## baddeleyite-type HfO₂, Wᵢ defect, minimum-energy configuration at every charge state
DFT-HSE06 results
remark: the supercell may bias an open shell's anisotropy; not checked against measurements
∂E^f/∂ε_biax, (001) plane, tensile ε > 0, q = +1, EF = VBM: -86 meV/%
formation energy strain slope, uniaxial tension ∥ [100], q = +1, EF − E_VBM = 0: -70 meV/%

## alpha-Al₂O₃ (R3̄c, rhombohedral), vanadium substitutional on Al, minimum-energy configuration at every charge state
DFT-HSE06 results
remark: the supercell may bias an open shell's anisotropy; not checked against measurements
formation energy sensitivity to equibiaxial tensile strain in the (001) plane for the defect with charge 0, ∂E_form/∂ε: -115 meV/%
dE_f/dε (uniaxial stress ∥ [100], tensile ε > 0, q = 0): -40 meV/%